| formula | space group | system | theory | remark | result |
|---|---|---|---|---|---|
| Hf$_2$ZrS$_3$Se$_3$ | Cm, No. 8 | freestanding sheet, layer count 2 | PBE+D3(BJ) | - | mean NN distance 2.580 Å; thickness between the outermost atoms 9.222 Å; average spacing between neighboring layers 5.973 Å |
| MnP-type palladium monogermanide | Pnma, No. 62 | (010) surface plane, t$_{film}$ = 5.3 Å | r²SCAN | - | mean NN distance 2.468 Å; slab thickness between the outermost nuclei 3.344 Å; shortest interatomic distance d$_{min}$ 2.466 Å |
| HfPtS$_4$ (hafnium platinum sulfide) | P2/m, No. 10 | - | rev-vdW-DF2 | doubtful: the cell's symmetry or starting geometry may have kept it from a lower structure | mean NN distance 2.452 Å; average spacing between neighboring layers 5.736 Å |
| intermetallic RuCoPtNi | P4mm, No. 99 | (110) surface plane, t$_{film}$ = 7.4 Å | GGA-PBEsol | - | mean NN distance 2.465 Å; slab thickness between the outermost nuclei 5.641 Å; shortest interatomic distance d$_{min}$ 2.419 Å |
| FeBC | P6$_3$mc, No. 186 | (10$\bar{1}$0) surface plane, t$_{film}$ = 7.1 Å | GGA-PBE | doubtful: the cells may differ in a second way, such as a distortion that only some of them made, so their differences needn't come from the stated change | mean NN distance 1.744 Å; slab thickness between the outermost nuclei 6.202 Å; shortest interatomic distance d$_{min}$ 1.506 Å |
| ordered In$_{0.5}$Ga$_{0.5}$Sb | Cm, No. 8 | (010) surface plane, t$_{film}$ = 5.7 Å | GGA-PBEsol | - | mean NN distance 2.908 Å; slab thickness between the outermost nuclei 3.558 Å; shortest interatomic distance d$_{min}$ 2.868 Å |
| In$_2$GaAs$_2$Sb | Imm2, No. 44 | (100) surface plane, t$_{film}$ = 4.3 Å | r²SCAN | - | mean NN distance 2.516 Å; slab thickness between the outermost nuclei 3.166 Å; shortest interatomic distance d$_{min}$ 2.436 Å |
| WSnTe$_4$ (tungsten tin telluride) | Imma, No. 74 | (110) surface plane, t$_{film}$ = 11.1 Å | r²SCAN | - | mean NN distance 2.708 Å; slab thickness between the outermost nuclei 9.906 Å; shortest interatomic distance d$_{min}$ 2.548 Å |